Calculated properties

## IrPt2 (Immm), +3% biaxial strain in the (001) plane, other dimensions held
revTPSS results
mean Fermi velocity ⟨vF⟩: 3.284 10⁵ m/s

## AlAg (P-3m1)
DFT-PBEsol results
remark: doubtful
mean Fermi velocity ⟨vF⟩: 6.983 10⁵ m/s

## ZnNi₃ (Pm-3m)
DFT-PBE results
remark: doubtful
mean Fermi velocity ⟨vF⟩: 2.421 10⁵ m/s

## ZrSSe (R3m)
DFT (LDA) results
mean Fermi velocity ⟨vF⟩: 1.915 10⁵ m/s

## CuAl (R-3m)
DFT (LDA) results
remark: doubtful
mean Fermi velocity ⟨vF⟩: 7.774 10⁵ m/s

## HfTe₂ (P-3m1)
PBE+D3(BJ) results
remark: doubtful
mean Fermi velocity ⟨vF⟩: 5.126 10⁵ m/s

## face-centered cubic Cd
WC results
remark: doubtful
mean Fermi velocity ⟨vF⟩: 14.75 10⁵ m/s

## SnMgSb₂ (R3m), on the lattice of MgSnBi2
DFT-PBE results
mean Fermi velocity ⟨vF⟩: 3.211 10⁵ m/s

## AlGaNAs (P3m1), -3% biaxial strain in the (0001) plane
PBE+D3 results
mean Fermi velocity ⟨vF⟩: 3.738 10⁵ m/s
strain energy per atom: 18.21 meV/atom
mean biaxial stress (tension positive): -6.027 GPa

## β′-AgZn
DFT (r2SCAN) results
remark: doubtful
mean Fermi velocity ⟨vF⟩: 14.67 10⁵ m/s

## Al₃Ag (R-3m)
DFT-PBEsol results
mean Fermi velocity ⟨vF⟩: 10.12 10⁵ m/s

## Heusler FeCo2In (Fm-3m)
DFT (r2SCAN) results
mean Fermi velocity ⟨vF⟩: 4.297 10⁵ m/s
maximum local spin moment: 2.994 μB